First-principles data

When monoclinic ordered Sn<sub>0.5</sub>Si<sub>0.5</sub>O<sub>2</sub> (C2) is calculated with optB88-vdW, the heat of formation is -2.01 eV/atom.

Measurements on ScHO2 (orthorhombic) find a formation enthalpy of -1093.3 kJ/mol (298 K). When monoclinic ScHO<sub>2</sub> (P2<sub>1</sub>/m) is calculated with rev-vdW-DF2, the heat of formation is -2.74 eV/atom.

When trigonal Ag<sub>2</sub>PbSnS<sub>5</sub> (P3m1) is calculated with vdW-DF-cx, the heat of formation is -0.32 eV/atom.

We ran PET-MAD-S 1.6 (machine-learned potential) on LiInTe2 (I4/mcm) and found that its heat of formation is -0.63 eV/atom.

When monoclinic Na<sub>2</sub>CeYSe<sub>4</sub> (C2/m) is calculated with MACE-MPA-0 (machine-learned potential), the heat of formation is -1.67 eV/atom.

When ZrMo2ReS8 (P3m1, No. 156) is calculated with PBE+D3(BJ), the heat of formation is -0.93 eV/atom.

We ran PBEsol on rhombohedral ordered AlP<sub>0.5</sub>As<sub>0.5</sub> (R3m) and found that its heat of formation is -0.50 eV/atom.

We ran revPBE on Heusler Co<sub>2</sub>FeIn and found that its heat of formation is 0.06 eV/atom.

When tetragonal Pb<sub>3</sub>Zr<sub>2</sub>Te<sub>7</sub> (I4/mmm) is calculated with PBEsol, the heat of formation is -0.30 eV/atom.

We ran PBE on orthorhombic Mg<sub>14</sub>SiBi (Amm2) and found that its heat of formation is 0.02 eV/atom.

When tetragonal Ti<sub>7</sub>C<sub>3</sub>N<sub>4</sub> (I4mm) is calculated with PBEsol, the heat of formation is -1.53 eV/atom.

We ran RPBE on rhombohedral Y<sub>2</sub>Sc<sub>2</sub>InN<sub>5</sub> (R3m) (remark: doubtful: it includes the strain energy of another functional's geometry) and found that its heat of formation is -1.37 eV/atom.

Experiment gives NiSi (Pnma) a formation enthalpy of -85.3 kJ/mol (298 K). When orthorhombic NiSi (Pmmn) is calculated with LDA, the heat of formation is -0.48 eV/atom.

We ran r²SCAN on orthorhombic ordered InP<sub>0.5</sub>As<sub>0.5</sub> (Ima2) and found that its heat of formation is -0.38 eV/atom.

We ran PBEsol+D3(BJ) on In2GaP2As (P3m1) and found that its heat of formation is -0.19 eV/atom.

When rhombohedral Y<sub>2</sub>Ga<sub>3</sub>N<sub>5</sub> (R-3m) is calculated with PBEsol, the heat of formation is -0.74 eV/atom.

When tetragonal Co<sub>3</sub>TlO<sub>4</sub> (I4/m) is calculated with PBE+U, the heat of formation is -1.01 eV/atom.

When orthorhombic BaSnZr<sub>2</sub>O<sub>6</sub> (Amm2) is calculated with PBEsol, the heat of formation is -2.94 eV/atom.

When hexagonal VNbC<sub>2</sub> (P-6) is calculated with r2SCAN+rVV10 (remark: doubtful: it includes the strain energy of another functional's geometry), the heat of formation is -0.10 eV/atom.

We ran r²SCAN on trigonal CuZnO<sub>2</sub> (P3m1) (remark: doubtful: it includes the strain energy of another functional's geometry) and found that its heat of formation is -1.06 eV/atom.

We ran PBEsol on orthorhombic MgGaP<sub>2</sub>C<sub>2</sub> (Pmm2) and found that its heat of formation is 0.23 eV/atom.

We ran PBE+U on orthorhombic Eu<sub>2</sub>YCo (Pnma) and found that its heat of formation is 0.08 eV/atom.

When orthorhombic Y<sub>3</sub>NbO<sub>7</sub> (Cmmm) is calculated with MS2 (remark: doubtful: it includes the strain energy of another functional's geometry), the heat of formation is -3.43 eV/atom.

When Cr4ZrVC4 (C2/m) is calculated with PBE, the heat of formation is -0.21 eV/atom.